Calculated properties

Formula & Space group & Theory & Result \\
\hline
monoclinic PdAuZn$_{4}$ & C2/m & DFT (r2SCAN) & density of electronic states at ε$_{F}$ 0.25 per eV per atom \\
monoclinic Ir$_{2}$Zn$_{5}$ & C2/c & DFT (r2SCAN) & ε′(633 nm) -1.2; imaginary dielectric function ε$_{2}$(633 nm) 19 \\
RbNpO2(CO3) & Pmn21 & DFT (r2SCAN) & average volume per atom 18 Å^3/atom \\
tetragonal Mg$_{5}$AgZn$_{2}$ & I4/mcm & DFT (r2SCAN) & closest Zn–Zn contact distance 2.50 Å; Mg–Zn nearest-neighbor distance 2.78 Å; Mg–Ag nearest-neighbor distance 2.91 Å \\